## tetragonal Tl2IBr in P4/mmm
LDA results
remark: without LO-TO splitting
highest-frequency Γ mode without LO–TO splitting: 85 cm-1

## antiperovskite Na3OCl, -1% isotropic strain within the (001) plane
r²SCAN results
remark: without LO-TO splitting
highest-frequency Γ mode without LO–TO splitting: 446 cm-1

## orthorhombic GaInSe2 in I222
RPBE results
remark: without LO-TO splitting
highest-frequency Γ mode without LO–TO splitting: 233 cm-1

## trigonal AlSc5N6 in P31m
GGA-PBE results
remark: without LO-TO splitting
highest-frequency Γ mode without LO–TO splitting: 647 cm-1